Calculated properties

crystal	symmetry	system	theory	remark	d(Ru–Si) of the most stretched bond at tensile strain ε = 7.5% [Å]	d(Ru–Si) of the most stretched bond at tensile strain ε = 10% [Å]	d(Ru–Si) of the most stretched bond at tensile strain ε = 12.5% [Å]	d(Ru–Si) of the most stretched bond at tensile strain ε = 15% [Å]	d(Ru–Si) of the most stretched bond at tensile strain ε = 17.5% [Å]	d(Ru–Si) of the most stretched bond at tensile strain ε = 20% [Å]
RuSi (ruthenium silicide)	Pm-3m, #221	in tension along [211], other stresses relaxed	DFT-r2SCAN	past the first instability in r2SCAN	2.713	2.779	2.845	2.912	2.979	3.047